DFT results

Calculations on ruthenium diffusion via vacancies in hexagonal MoC in P-6m2, No. 187 (C-site substitutional–vacancy pair, vacancy also on the C site) with HSE06 on r2SCAN geometries (remark: not checked against measurements; an upper bound; a hybrid on so coarse a k-mesh is unreliable in a metal; activation energies built on it missed their lab check) yield a migration barrier within the (001) plane of 3.11 eV.
Calculations on cobalt diffusion via vacancies in hexagonal AlTi2N in P63/mmc, No. 194 (Al-site substitutional–vacancy pair, vacancy also on the Al site) with PBEsol on r2SCAN geometries (remark: not checked against measurements; activation energies built on it missed their lab check) yield a migration barrier within the (001) plane of 0.83 eV and an E_saddle,max (solute hops) − E_min (solute–vacancy pair) of 0.65 eV.
With r2SCAN meta-GGA, we obtain for B migration by the interstitial mechanism in C54 TiSi2 in Fddd (path: the lowest for long-range travel along one line) (remark: not checked against measurements) an activation energy for migration of 1.72 eV, a migration volume (positive if pressure raises the barrier) of 5.2 Å³, a strain derivative of the migration barrier for biaxial strain in the (001) plane (tensile positive) of -130 meV/% and a dE_m/dε (uniaxial stress ∥ [100], tensile ε > 0) of -46 meV/%.
Calculations on copper vacancy diffusion in cubic Cu in Fm-3m, No. 225 (host-atom diffusion) with optB86b-vdW on r2SCAN geometries (remark: not checked against measurements) yield a barrier to long-range 3D migration of 0.73 eV.
With GGA-PBEsol, we obtain for a titanium monovacancy in hexagonal Ti5Si3 in P63/mcm, No. 193 (remark: the same calculation in r2SCAN missed its lab check on diffusion in compounds) an activation energy for migration within the ab plane of 3.04 eV, a sum of defect formation energy and basal-plane migration barrier, stoichiometric crystal at 300 °C of 5.90 eV, a migration energy along the c axis of 1.57 eV and an activation enthalpy for diffusion parallel to c, ΔHf + ΔHm, at stoichiometry and 300 °C of 4.43 eV.
Calculations on interstitial silver diffusion in β-Ga2O3 in C2/m, No. 12 (path: the lowest for long-range travel along one line, charge +1) with HSE06 hybrid DFT (remark: not checked against measurements) yield an activation energy for migration of 0.07 eV, a migration volume (positive if pressure raises the barrier) of -0.3 Å³, a strain derivative of the migration barrier for biaxial strain in the (001) plane (tensile positive) of -13 meV/% and a dE_m/dε (uniaxial stress ∥ [100], tensile ε > 0) of -5 meV/%.
With RPBE, we obtain for diffusion of the Si vacancy along the coincidence interface of tetragonal MoSi2(110) with Ti(0001) (4:9 coincidence cell, rotation angle 0.1°, Ti strained by 2.8% and 2.5%) (remark: the same calculation in r2SCAN missed its lab check; an idealized interface) an Em along [-111] of 1.99 eV, a migration energy in the plane, orthogonal to [-111] of 1.99 eV, a minimum migration barrier over directions, relative to the bulk value of 1.46 eV and a migration barrier in the easiest direction minus the bulk's, plus the segregation energy of -0.16 eV.
Calculations on interstitial lanthanum diffusion in CuAu-I ordered In0.5Ga0.5As in P-4m2, No. 115 (an ordered alloy, path: the lowest for long-range travel within one plane, charge +3) with HSE06 hybrid DFT (remark: not checked against measurements) yield an activation energy for migration of 0.81 eV.